polar o-HfO$_2$ with 6.25% of the cations replaced by Sn, Hf$_{30}$Sn$_2$O$_{64}$ SQS (one configuration), (001) film strained biaxially by -2%, collective polarization reversal, o-t-o path by r2SCAN+rVV10 (remark: this method missed its lab check; real films switch at far lower fields) -> intrinsic E$_c$ from the steepest slope of the path (forward) 19.6 MV/cm, intrinsic coercive field for backward switching, from the steepest slope of the energy path 21.4 MV/cm
Al,W-codoped polar orthorhombic ZrO$_2$ (Pca2₁) with 6.25% Al and 3.12% W on the cation sites, zero stress, single Zr$_{29}$Al$_2$WO$_{64}$ SQS, homogeneous polarization switching via Pbcm, O ions crossing the cation planes by LDA (remark: the same calculation in r2SCAN+rVV10 missed its lab check; real films switch at far lower fields) -> intrinsic E$_c$ from the steepest slope of the path (forward) 13.5 MV/cm, intrinsic coercive field for backward switching, from the steepest slope of the energy path 13.2 MV/cm
polar orthorhombic (Pca21) ZrO2 with Nd on 6.25% of the cation sites and compensating vacancies on 1.56% of the O sites, (111) film at -2% biaxial strain, one quasi-random Zr30Nd2O63 cell, uniform polarization reversal with the polar and spacer layers swapping roles by PBEsol (remark: the same calculation in r2SCAN+rVV10 missed its lab check; real films switch at far lower fields) -> intrinsic E$_c$ from the steepest slope of the path (forward) 6.4 MV/cm, intrinsic coercive field for backward switching, from the steepest slope of the energy path 2.7 MV/cm
polar orthorhombic (Pca21) Hf0.5Zr0.5O2 with Er on 6.25% of the cation sites and compensating vacancies on 1.56% of the O sites, (111) film at 0% biaxial strain, one quasi-random Hf15Zr15Er2O63 cell, uniform polarization reversal with oxygen crossing the cation planes, through Pbcm by LDA (remark: the same calculation in r2SCAN+rVV10 missed its lab check; real films switch at far lower fields) -> intrinsic E$_c$ from the steepest slope of the path (forward) 18.8 MV/cm, intrinsic coercive field for backward switching, from the steepest slope of the energy path 17.4 MV/cm